crystal  system  functional  remark  initial-state ΔBE(In 1s) vs. the In mean in the defect-free film [eV]  initial-state ΔBE(In 1s) vs. the same atom without the defect [eV]
amorphous In$_{2}$O$_{3}$ (a-In$_{2}$O$_{3}$)  In atom (bonded to 6 O; 3.43 Å from the defect) at an O vacancy (charge +2; the missing O was bonded to 4 In; nearest metals In at 2.3 Å, In at 2.5 Å, In at 2.5 Å, In at 2.6 Å and In at 3.1 Å)  DFT (r2SCAN)  not checked against measurements; a learned potential made the glass; without the cell's charged background, about 0.2 eV higher per unit of positive charge; with the core hole its sign may differ  0.04  0.30
amorphous phase of InGaZnO$_{4}$ (3 K/ps quench)  In atom (bonded to 6 O; 3.42 Å from the defect) at an O vacancy (charge 0; the missing O was bonded to 1 In, 1 Ga and 1 Zn; nearest metals Ga at 1.5 Å, Zn at 1.8 Å, In at 1.8 Å, In at 3.4 Å and Zn at 3.4 Å)  DFT (r2SCAN)  not checked against measurements; a learned potential made the glass; with the core hole its sign may differ  -0.23  -0.04
amorphous In-Ga oxide (In:Ga = 3:1)  In atom (bonded to 6 O; 3.40 Å from the defect) at interstitial H (charge -1; as H on metal; nearest metals In at 1.7 Å, Ga at 2.3 Å, In at 3.0 Å, Ga at 3.2 Å and Ga at 3.2 Å)  DFT (r2SCAN)  not checked against measurements; a learned potential made the glass; the structure isn't a minimum in HSE06; usually not the lowest form at this charge; includes a lasting rearrangement of the glass; without the cell's charged background, about 0.2 eV higher per unit of positive charge; with the core hole its sign may differ  -0.04  -0.23
amorphous In-Zn oxide (In:Zn = 1:1)  In atom (bonded to 5 O; 3.95 Å from the defect) at interstitial H (charge -1; as a hydroxyl; nearest metals Zn at 2.5 Å, Zn at 2.6 Å, Zn at 2.7 Å, In at 2.8 Å and Zn at 3.0 Å)  DFT (r2SCAN)  not checked against measurements; a learned potential made the glass; it may ionize in a larger cell; metals trap two of the electrons, and in HSE06 such forms are almost never as stable as charge +1; includes a lasting rearrangement of the glass; without the cell's charged background, about 0.2 eV higher per unit of positive charge; with the core hole its sign may differ  0.20  0.09
amorphous InZnO_x (In/Zn = 2/1)  In atom (bonded to 4 O; 2.19 Å from the defect) at an O vacancy (charge +2; the missing O was bonded to 3 In; nearest metals In at 2.2 Å, In at 2.2 Å, In at 2.8 Å, In at 3.3 Å and In at 3.6 Å)  DFT (r2SCAN)  not checked against measurements; a learned potential made the glass; includes a lasting rearrangement of the glass; without the cell's charged background, about 0.2 eV higher per unit of positive charge; with the core hole its sign may differ  0.73  0.48
amorphous mixed oxide of indium, gallium and zinc in the atomic proportions 4:1:1  In atom (bonded to 5 O; 3.78 Å from the defect) at an O vacancy (charge +2; the missing O was bonded to 3 In and 1 Zn; nearest metals In at 2.3 Å, In at 2.4 Å, In at 2.4 Å, Zn at 2.7 Å and Ga at 3.6 Å)  DFT (r2SCAN)  not checked against measurements; a learned potential made the glass; includes a lasting rearrangement of the glass; without the cell's charged background, about 0.2 eV higher per unit of positive charge; with the core hole its sign may differ  -0.38  -0.09
amorphous mixed oxide of indium, gallium and zinc in the atomic proportions 2:1:1  In atom (bonded to 5 O; to 6 O without the defect; 3.28 Å from the defect) at interstitial H (charge -1; as H on metal; nearest metals Ga at 1.5 Å, In at 2.3 Å, In at 2.9 Å, In at 3.1 Å and In at 3.3 Å)  DFT (r2SCAN)  not checked against measurements; a learned potential made the glass; usually not the lowest form at this charge; includes a lasting rearrangement of the glass; without the cell's charged background, about 0.2 eV higher per unit of positive charge; with the core hole its sign may differ  0.45  0.06
amorphous mixed oxide of indium, gallium and zinc in the atomic proportions 2:1:2  In atom (with a share of the trapped electrons; neighbours O at 2.15, 2.19, 2.19 and 2.19 Å; nearest metal Zn at 2.76 Å; 1.76 Å from the defect) at an O vacancy (charge 0; the missing O was bonded to 1 In, 1 Ga and 1 Zn; nearest metals Zn at 1.7 Å, In at 1.8 Å, Ga at 2.4 Å, Zn at 2.9 Å and In at 3.2 Å)  DFT (r2SCAN)  not checked against measurements; a learned potential made the glass; with the core hole its sign may differ  0.00  0.46
amorphous mixed oxide of indium, gallium and zinc in the atomic proportions 10:1:1  In atom (bonded to 5 O; 3.60 Å from the defect) at interstitial H (charge -1; as H on metal; nearest metals In at 1.9 Å, In at 2.3 Å, In at 2.9 Å, Ga at 3.1 Å and Ga at 3.4 Å)  DFT (r2SCAN)  not checked against measurements; a learned potential made the glass; usually not the lowest form at this charge; without the cell's charged background, about 0.2 eV higher per unit of positive charge; with the core hole its sign may differ  -0.13  0.05
amorphous mixed oxide of indium, gallium and zinc in the atomic proportions 4:2:3  In atom (bonded to 5 O; 3.68 Å from the defect) at interstitial H (charge -1; as a hydroxyl; nearest metals Zn at 2.3 Å, Zn at 2.5 Å, Zn at 2.7 Å, In at 2.7 Å and In at 2.8 Å)  DFT (r2SCAN)  not checked against measurements; a learned potential made the glass; it may ionize in a larger cell; metals trap two of the electrons, and in HSE06 such forms are almost never as stable as charge +1; without the cell's charged background, about 0.2 eV higher per unit of positive charge; with the core hole its sign may differ  0.22  0.00
amorphous In-Zn oxide (In:Zn = 5:1)  In atom (bonded to 6 O; 3.23 Å from the defect) at interstitial H (charge -1; as H on metal; nearest metals In at 1.9 Å, In at 2.0 Å, In at 2.2 Å, In at 3.2 Å and Zn at 3.3 Å)  DFT (r2SCAN)  not checked against measurements; a learned potential made the glass; usually not the lowest form at this charge; without the cell's charged background, about 0.2 eV higher per unit of positive charge; with the core hole its sign may differ  0.03  -0.04